Computed values

PdLa8Ge2 (No. 12) by r2SCAN → formation enthalpy -0.51 eV per atom
InTi2C (No. 160) by r2SCAN → formation enthalpy -0.77 eV per atom